Calculated properties

Task: estimate the optB88-vdW//rev-vdW-DF2 result for 1,3-CHD on Ru(0001) with 2.0 preadsorbed CH2CHCHCH2 per nm² (1.02 nm² cell, chd: 1,3-cyclohexadiene) (remark: the same calculation in rev-vdW-DF2 missed its lab check on clean surfaces).
Answer: adsorption energy (negative values indicate binding) -1.93 eV and E_ads − E_ads(clean surface), positive if weaker 0.36 eV

Q: What does optB88-vdW//rev-vdW-DF2 give for CH3OH on Rh(111) with 9.9 preadsorbed F atoms per nm² (surface cell area 1.01 nm²) (remark: the same calculation in rev-vdW-DF2 missed its lab check on clean surfaces)?
A: The adsorption energy (negative values indicate binding) is -1.67 eV and the E_ads − E_ads(clean surface), positive if weaker is -0.97 eV.

Q: What does r2SCAN+rVV10//rev-vdW-DF2 give for chd adsorbed on Mo(110) precovered with 10.7 CO per nm² (1.12 nm² cell, chd: 1,3-cyclohexadiene) (remark: the same calculation in rev-vdW-DF2 missed its lab check on clean surfaces)?
A: The adsorption energy (negative values indicate binding) is -0.60 eV.